Simulation summary

Q: What does transition-state theory on rev-vdW-DF2//r²SCAN+rVV10 (no better than guessing on published processes) give for the initial uptake of pentakis(dimethylamido)tantalum after the inhibitor acetic acid (100 Pa; a full layer wherever it stays) on clean Cu(111) surface versus an a-SiO2 surface with 4.1 OH groups per nm² (precursor at 10 Pa) (remark: this method missed its lab check on sticking probabilities; first steps on ideal surfaces, not a film's selectivity; one patch of a glass that a learned potential made; the limits are for a further step that takes 1 s or no time; the slab has a lower form; this approach missed its lab check on selectivity; uptake on Cu(111) is rough)?
A: The lower bound on log10 of the ratio of uptake rates, Cu(111) to SiO2, at 150 °C is -12.6 and the upper limit of log10 of the uptake rate on Cu(111) over that on SiO2 at 150 °C is -4.6.